Simulation summary

crystal; space group; case; functional; density of states within about 0.2 eV of the Fermi energy [states/eV per atom]
tetragonal SrRuSi3; I4mm, No. 107; keeping the SrRuGe3 lattice; LAK; 0.543